DFT results

At the RPBE//rev-vdW-DF2 level, the reaction Ni(CH2CHCH2)2(g) + 2/3 Si3H8(g) → NiSi2(s) + 3 C2H2(g) + 14/3 H2(g) (remark: this method missed its lab check, putting depositions too far uphill) shows an electronic reaction energy of 4.76 eV, a reaction free energy with each gas at 1 bar (200 °C) of 0.45 eV, a reaction free energy with each gas at 1 bar (300 °C) of -0.30 eV and a reaction free energy with each gas at 1 bar (400 °C) of -1.07 eV.
According to RPBE//rev-vdW-DF2, the reaction 3 Mo(PF3)6(g) + 2 SiHCl3(g) → Mo3Si(s) + SiCl4(g) + 18 PF3(g) + 2 HCl(g) (remark: this method missed its lab check, putting depositions too far uphill) has an electronic reaction energy of 5.83 eV, a reaction free energy with each gas at 1 bar (200 °C) of -7.89 eV, a reaction free energy with each gas at 1 bar (300 °C) of -10.47 eV and a reaction free energy with each gas at 1 bar (400 °C) of -13.00 eV.
According to optB88-vdW//rev-vdW-DF2, the deposition of solid W from W(CO)6 vapor with release of 6 CO(g) (remark: this method missed its lab check, putting depositions too far uphill) has an electronic reaction energy of 4.96 eV, a reaction free energy with each gas at 1 bar (200 °C) of 1.20 eV, a reaction free energy with each gas at 1 bar (300 °C) of 0.48 eV and a reaction free energy with each gas at 1 bar (400 °C) of -0.22 eV.
According to rev-vdW-DF2, the reaction MoO2I2(g) + H2(g) → Mo(s) + O2(g) + 2 HI(g) (remark: this method missed its lab check, putting depositions too far uphill) has an electronic reaction energy of 5.43 eV, a reaction free energy with each gas at 1 bar (200 °C) of 4.71 eV, a reaction free energy with each gas at 1 bar (300 °C) of 4.58 eV and a reaction free energy with each gas at 1 bar (400 °C) of 4.45 eV.
According to rev-vdW-DF2, the reaction 2 Ni(iPr-dad)2(g) + 1/2 Si2Cl6(g) → Ni2Si(s) + 2 iPr-dad(g) + 2 CH3CHCH2(g) + 2 CH2CCH2(g) + 4 HCN(g) + 5/2 H2(g) + 3 HCl(g) (iPr-dad: 1,4-diisopropyl-1,4-diazabutadiene) (remark: this method missed its lab check, putting depositions too far uphill) has an electronic reaction energy of 13.55 eV, a reaction free energy with each gas at 1 bar (200 °C) of 1.70 eV, a reaction free energy with each gas at 1 bar (300 °C) of -0.42 eV and a reaction free energy with each gas at 1 bar (400 °C) of -2.54 eV.
According to r2SCAN+rVV10//rev-vdW-DF2, the reaction RhCl(CO)2(g) + Al(CH3)3(g) → Rh(s) + Al(CH3)2Cl(g) + 2 CO(g) + CH3(g) (remark: this method missed its lab check, putting depositions too far uphill) has an electronic reaction energy of 0.89 eV, a reaction free energy with each gas at 1 bar (200 °C) of -0.49 eV, a reaction free energy with each gas at 1 bar (300 °C) of -0.75 eV and a reaction free energy with each gas at 1 bar (400 °C) of -1.00 eV.
According to r2SCAN+rVV10//rev-vdW-DF2, the reaction Ir(C2H4)2Cp(g) + 49/2 H2O2(g) → Ir(s) + 9 CO2(g) + 31 H2O(g) (remark: this method missed its lab check, putting depositions too far uphill) has an electronic reaction energy of -79.96 eV, a reaction free energy with each gas at 1 bar (200 °C) of -89.69 eV, a reaction free energy with each gas at 1 bar (300 °C) of -91.63 eV and a reaction free energy with each gas at 1 bar (400 °C) of -93.51 eV.
According to r2SCAN+rVV10//rev-vdW-DF2, the reaction Ni(CH2CHCH2)Cp(g) + 5 Al(CH3)3(g) → NiAl3(s) + 2 AlCp(g) + 13/2 C2H2(g) + 16 H2(g) (remark: this method missed its lab check, putting depositions too far uphill) has an electronic reaction energy of 23.97 eV, a reaction free energy with each gas at 1 bar (200 °C) of 11.20 eV, a reaction free energy with each gas at 1 bar (300 °C) of 9.16 eV and a reaction free energy with each gas at 1 bar (400 °C) of 7.09 eV.
According to r2SCAN+rVV10//rev-vdW-DF2, the reaction Ru(cymene)(tmm)(g) + 14 (CH3)2NNH2(g) → Ru(s) + 14 CH3NCH2(g) + 14 HCN(g) + 24 H2(g) (cymene: p-cymene, tmm: trimethylenemethane) (remark: this method missed its lab check, putting depositions too far uphill) has an electronic reaction energy of 30.47 eV, a reaction free energy with each gas at 1 bar (200 °C) of -2.16 eV, a reaction free energy with each gas at 1 bar (300 °C) of -7.51 eV and a reaction free energy with each gas at 1 bar (400 °C) of -12.94 eV.
According to r2SCAN+rVV10//rev-vdW-DF2, the reaction Co(Me-amd)2(g) → Co(s) + 2 CH3CN(g) + 2 HCN(g) + H2(g) + 2 CH4(g) (Me-amd: N,N'-dimethylacetamidinate) (remark: this method missed its lab check, putting depositions too far uphill) has an electronic reaction energy of 3.00 eV, a reaction free energy with each gas at 1 bar (200 °C) of -1.68 eV, a reaction free energy with each gas at 1 bar (300 °C) of -2.52 eV and a reaction free energy with each gas at 1 bar (400 °C) of -3.35 eV.
According to rev-vdW-DF2, the reaction 3 [AlCl3]2(g) + 1/2 [ScBr3]2(g) + 6 H2(g) → Al3Sc(s) + 3 AlBrCl2(g) + 12 HCl(g) (remark: this method missed its lab check, putting depositions too far uphill) has an electronic reaction energy of 16.23 eV, a reaction free energy with each gas at 1 bar (200 °C) of 12.06 eV, a reaction free energy with each gas at 1 bar (300 °C) of 11.22 eV and a reaction free energy with each gas at 1 bar (400 °C) of 10.40 eV.
At the optB88-vdW//rev-vdW-DF2 level, the reaction Ru(acac)2(CO)2(g) + 6 Al(CH3CH(CH2)CH3)3(g) → RuAl6(s) + 2 CH3CCC(CH3)O(g) + 7 CH3CH(CH3)CH3(g) + 11 CH3C(CH2)CH3(g) + 2 CO(g) + H2(g) + 2 H2O(g) (acac: acetylacetonate) (remark: this method missed its lab check, putting depositions too far uphill) shows an electronic reaction energy of 7.61 eV, a reaction free energy with each gas at 1 bar (200 °C) of -7.00 eV, a reaction free energy with each gas at 1 bar (300 °C) of -9.80 eV and a reaction free energy with each gas at 1 bar (400 °C) of -12.57 eV.
At the optB88-vdW//rev-vdW-DF2 level, the reaction 13/6 MoSi2(s) + Mo((CH3)3CN)2(N(CH3)2)2(g) → Si3N4(s) + 19/6 MoC(s) + 4/3 SiC(s) + 15/2 CH4(g) (remark: this method missed its lab check, putting depositions too far uphill) shows an electronic reaction energy of -10.77 eV, a reaction free energy with each gas at 1 bar (200 °C) of -14.96 eV, a reaction free energy with each gas at 1 bar (300 °C) of -15.68 eV and a reaction free energy with each gas at 1 bar (400 °C) of -16.39 eV.
According to r2SCAN+rVV10//rev-vdW-DF2, the reaction 8/3 IrAl(s) + Ir(acac)(CO)2(g) → 4/3 Al2O3(s) + 11/3 Ir(s) + 21/4 C(s) + 7/4 CH4(g) (acac: acetylacetonate) (remark: this method missed its lab check, putting depositions too far uphill) has an electronic reaction energy of -12.01 eV, a reaction free energy with each gas at 1 bar (200 °C) of -11.65 eV, a reaction free energy with each gas at 1 bar (300 °C) of -11.56 eV and a reaction free energy with each gas at 1 bar (400 °C) of -11.46 eV.
At the rev-vdW-DF2 level, the reaction 2 Al(CH3CH(CH2)CH3)3(g) + Ni(Me-amd)2(g) → Ni(s) + 2 Al(CH3CH(CH2)CH3)2(Me-amd)(g) + 2 CH3C(CH2)CH3(g) + H2(g) (Me-amd: N,N'-dimethylacetamidinate) (remark: this method missed its lab check, putting depositions too far uphill) shows an electronic reaction energy of -2.57 eV, a reaction free energy with each gas at 1 bar (200 °C) of -4.10 eV, a reaction free energy with each gas at 1 bar (300 °C) of -4.37 eV and a reaction free energy with each gas at 1 bar (400 °C) of -4.65 eV.
According to optB88-vdW//rev-vdW-DF2, the reaction TaBr5(g) + 9/2 SiH3N(CH3)2(g) → TaSi2(s) + 9/2 CH3NCH2(g) + 5/2 SiBr2(g) + 9 H2(g) (remark: this method missed its lab check, putting depositions too far uphill) has an electronic reaction energy of 8.85 eV, a reaction free energy with each gas at 1 bar (200 °C) of 1.22 eV, a reaction free energy with each gas at 1 bar (300 °C) of -0.12 eV and a reaction free energy with each gas at 1 bar (400 °C) of -1.48 eV.
At the RPBE//rev-vdW-DF2 level, the reaction 33/2 Mo(s) + MoCp(CO)2(NO)(g) → 7 Mo2C(s) + Mo2N(s) + 3/2 MoO2(s) + 5/2 H2(g) (remark: this method missed its lab check, putting depositions too far uphill) shows an electronic reaction energy of -6.62 eV, a reaction free energy with each gas at 1 bar (200 °C) of -7.49 eV, a reaction free energy with each gas at 1 bar (300 °C) of -7.50 eV and a reaction free energy with each gas at 1 bar (400 °C) of -7.54 eV.
At the RPBE//rev-vdW-DF2 level, the reaction NiCl2(g) + SiH3Cl(g) → NiSi(s) + Cl2(g) + H2(g) + HCl(g) (remark: this method missed its lab check, putting depositions too far uphill) shows an electronic reaction energy of 0.60 eV, a reaction free energy with each gas at 1 bar (200 °C) of 0.26 eV, a reaction free energy with each gas at 1 bar (300 °C) of 0.20 eV and a reaction free energy with each gas at 1 bar (400 °C) of 0.14 eV.
According to r2SCAN+rVV10//rev-vdW-DF2, the reaction WOCl4(g) + 4 SiH2Cl2(g) → WSi2(s) + SiCl4(g) + SiCl3OH(g) + H2(g) + 5 HCl(g) (remark: this method missed its lab check, putting depositions too far uphill) has an electronic reaction energy of -0.30 eV, a reaction free energy with each gas at 1 bar (200 °C) of -1.80 eV, a reaction free energy with each gas at 1 bar (300 °C) of -2.10 eV and a reaction free energy with each gas at 1 bar (400 °C) of -2.41 eV.
According to optB88-vdW//rev-vdW-DF2, the reaction 1/2 [RhCl(PF3)2]2(g) + 4/3 AlH3(N(CH3)3)(g) → RhAl(s) + 1/3 AlCl3(g) + 4/3 N(CH3)3(g) + 2 PF3(g) + 2 H2(g) (remark: this method missed its lab check, putting depositions too far uphill) has an electronic reaction energy of -1.81 eV, a reaction free energy with each gas at 1 bar (200 °C) of -4.55 eV, a reaction free energy with each gas at 1 bar (300 °C) of -5.07 eV and a reaction free energy with each gas at 1 bar (400 °C) of -5.59 eV.
According to RPBE//rev-vdW-DF2, the reaction 3/2 Mo(s) + MoCl5(g) → 5/2 MoCl2(s) (remark: this method missed its lab check, putting depositions too far uphill) has an electronic reaction energy of -1.74 eV, a reaction free energy with each gas at 1 bar (200 °C) of -0.52 eV, a reaction free energy with each gas at 1 bar (300 °C) of -0.28 eV and a reaction free energy with each gas at 1 bar (400 °C) of -0.04 eV.
At the r2SCAN+rVV10//rev-vdW-DF2 level, the reaction 2 Ru(chd)(CO)3(g) + 3/2 Si2H6(g) → Ru2Si3(s) + 2 C6H6(g) + 6 CO(g) + 13/2 H2(g) (chd: 1,3-cyclohexadiene) (remark: this method missed its lab check, putting depositions too far uphill) shows an electronic reaction energy of 1.92 eV, a reaction free energy with each gas at 1 bar (200 °C) of -5.63 eV, a reaction free energy with each gas at 1 bar (300 °C) of -7.00 eV and a reaction free energy with each gas at 1 bar (400 °C) of -8.37 eV.
According to RPBE//rev-vdW-DF2, the reaction Nb(N(CH3)2)5(g) + Si2H6(g) → NbSi2(s) + 5 CH3NCH2(g) + 11/2 H2(g) (remark: this method missed its lab check, putting depositions too far uphill) has an electronic reaction energy of 3.02 eV, a reaction free energy with each gas at 1 bar (200 °C) of -3.56 eV, a reaction free energy with each gas at 1 bar (300 °C) of -4.73 eV and a reaction free energy with each gas at 1 bar (400 °C) of -5.91 eV.
At the optB88-vdW//rev-vdW-DF2 level, the reaction Cu(acac)2(g) + 2 [Al(N(CH3)2)3]2(g) + 4 H2(g) → CuAl2(s) + 2 Al(N(CH3)2)2(acac)(g) + 8 HN(CH3)2(g) (acac: acetylacetonate) (remark: this method missed its lab check, putting depositions too far uphill) shows an electronic reaction energy of 1.22 eV, a reaction free energy with each gas at 1 bar (200 °C) of -1.56 eV, a reaction free energy with each gas at 1 bar (300 °C) of -2.25 eV and a reaction free energy with each gas at 1 bar (400 °C) of -2.91 eV.
According to optB88-vdW//rev-vdW-DF2, the reaction 1/2 [RhCl(PF3)2]2(g) + 3/2 SiH2Cl2(g) → RhSi(s) + 2 PF3(g) + 1/2 SiCl2(g) + 3 HCl(g) (remark: this method missed its lab check, putting depositions too far uphill) has an electronic reaction energy of 1.85 eV, a reaction free energy with each gas at 1 bar (200 °C) of -0.78 eV, a reaction free energy with each gas at 1 bar (300 °C) of -1.27 eV and a reaction free energy with each gas at 1 bar (400 °C) of -1.77 eV.
According to RPBE//rev-vdW-DF2, the reaction TiBr4(g) + 7/6 Al(CH3)3(g) → TiAl(s) + 1/6 AlBr3(g) + 7/2 CH3Br(g) (remark: this method missed its lab check, putting depositions too far uphill) has an electronic reaction energy of 3.95 eV, a reaction free energy with each gas at 1 bar (200 °C) of 3.39 eV, a reaction free energy with each gas at 1 bar (300 °C) of 3.26 eV and a reaction free energy with each gas at 1 bar (400 °C) of 3.15 eV.
At the rev-vdW-DF2 level, the reaction 3 Ir(acac)(CO)2(g) + 5 SiH3CH3(g) → Ir3Si5(s) + 3 CH3C(O)CHCCH2(g) + C2H4(g) + 9 CO(g) + 29/2 H2(g) (acac: acetylacetonate) (remark: this method missed its lab check, putting depositions too far uphill) shows an electronic reaction energy of 12.70 eV, a reaction free energy with each gas at 1 bar (200 °C) of -1.88 eV, a reaction free energy with each gas at 1 bar (300 °C) of -4.41 eV and a reaction free energy with each gas at 1 bar (400 °C) of -6.97 eV.
At the rev-vdW-DF2 level, the reaction 6 RuSi(s) + Ru3(CO)12(g) → 6 SiO2(s) + 9 Ru(s) + 12 C(s) (remark: this method missed its lab check, putting depositions too far uphill) shows an electronic reaction energy of -27.59 eV, a reaction free energy with each gas at 1 bar (200 °C) of -24.07 eV, a reaction free energy with each gas at 1 bar (300 °C) of -23.39 eV and a reaction free energy with each gas at 1 bar (400 °C) of -22.70 eV.
According to r2SCAN+rVV10//rev-vdW-DF2, the reaction IrCp(CO)2(g) + SiHCl3(g) + 3/2 H2(g) → IrSi(s) + CpH(g) + 2 CO(g) + 3 HCl(g) (remark: this method missed its lab check, putting depositions too far uphill) has an electronic reaction energy of 2.20 eV, a reaction free energy with each gas at 1 bar (200 °C) of 0.39 eV, a reaction free energy with each gas at 1 bar (300 °C) of 0.03 eV and a reaction free energy with each gas at 1 bar (400 °C) of -0.33 eV.
According to r2SCAN+rVV10//rev-vdW-DF2, the reaction 2 Co(acac)2(g) + 9 Al(CH3)3(g) → Co2Al9(s) + 5/6 CH3CHCH2(g) + 21/2 C2H4(g) + 8 CO(g) + 31/2 CH4(g) (acac: acetylacetonate) (remark: this method missed its lab check, putting depositions too far uphill) has an electronic reaction energy of 7.20 eV, a reaction free energy with each gas at 1 bar (200 °C) of -7.38 eV, a reaction free energy with each gas at 1 bar (300 °C) of -10.21 eV and a reaction free energy with each gas at 1 bar (400 °C) of -12.97 eV.
At the r2SCAN+rVV10//rev-vdW-DF2 level, the reaction 13/3 Al(C2H5)3(g) + TiBr4(g) → Al3Ti(s) + 4/3 AlBr3(g) + 13 C2H4(g) + 13/2 H2(g) (remark: this method missed its lab check, putting depositions too far uphill) shows an electronic reaction energy of 12.10 eV, a reaction free energy with each gas at 1 bar (200 °C) of 0.88 eV, a reaction free energy with each gas at 1 bar (300 °C) of -1.08 eV and a reaction free energy with each gas at 1 bar (400 °C) of -3.02 eV.
According to optB88-vdW//rev-vdW-DF2, the reaction 6 TiAl(s) + Ti(CH3)Cl3(g) → 3 TiAl2(s) + 3/2 TiCl2(s) + 3/2 TiH2(s) + TiC(s) (remark: this method missed its lab check, putting depositions too far uphill) has an electronic reaction energy of -4.61 eV, a reaction free energy with each gas at 1 bar (200 °C) of -3.26 eV, a reaction free energy with each gas at 1 bar (300 °C) of -2.95 eV and a reaction free energy with each gas at 1 bar (400 °C) of -2.65 eV.